At the r2SCAN level, orthorhombic PdTiO₄ (No. 65) shows a real permittivity ε′ at 633 nm of 14 and an Im(ε) at 633 nm of 3.0. At the r2SCAN level, CaZrZn (I4/mmm) shows a real permittivity ε′ at 633 nm of -6.7 and an Im(ε) at 633 nm of 19. At the r2SCAN level, tetragonal Ir₂ZnSi (No. 123) shows a real permittivity ε′ at 633 nm of 1.7 and an Im(ε) at 633 nm of 13. According to r2SCAN, orthorhombic PtSn₂ (No. 58) has a real permittivity ε′ at 633 nm of 1.3 and an Im(ε) at 633 nm of 12. At the r2SCAN level, hexagonal MgHf₂Zr₆ (No. 187) shows a real permittivity ε′ at 633 nm of -4.9 and an Im(ε) at 633 nm of 20. According to r2SCAN, Hf2FeAu (P4/mmm) has a real permittivity ε′ at 633 nm of 0.59 and an Im(ε) at 633 nm of 13. According to r2SCAN, tetragonal NdAg₂Ge₂ (No. 139) has a real permittivity ε′ at 633 nm of -0.46 and an Im(ε) at 633 nm of 14. According to r2SCAN, SrYPdSe3 (Cmcm) has a real permittivity ε′ at 633 nm of 6.1 and an Im(ε) at 633 nm of 1.7. At the r2SCAN level, hexagonal ordered Ba₀.₅Ca₀.₅Pt (No. 187) shows a real permittivity ε′ at 633 nm of 1.8 and an Im(ε) at 633 nm of 5.7. According to r2SCAN, Hf5Al3N (P63/mcm) has a real permittivity ε′ at 633 nm of -0.42 and an Im(ε) at 633 nm of 24. According to r2SCAN, orthorhombic MgNiGa₄ (No. 63) has a real permittivity ε′ at 633 nm of -12 and an Im(ε) at 633 nm of 37. At the r2SCAN level, orthorhombic PtAuZn₂ (No. 47) shows a real permittivity ε′ at 633 nm of -8.5 and an Im(ε) at 633 nm of 8.6. According to r2SCAN, ScRh4Ge6 (I-42m) has a real permittivity ε′ at 633 nm of 15 and an Im(ε) at 633 nm of 18. At the r2SCAN level, tetragonal NbRh₃Ga₂ (No. 123) shows a real permittivity ε′ at 633 nm of 2.9 and an Im(ε) at 633 nm of 25. According to r2SCAN, hexagonal Sr₅Ga₅Bi (No. 187) has a real permittivity ε′ at 633 nm of -1.9 and an Im(ε) at 633 nm of 23. At the r2SCAN level, tetragonal ZrNb₂Pd₉ (No. 139) shows a real permittivity ε′ at 633 nm of 15 and an Im(ε) at 633 nm of 28.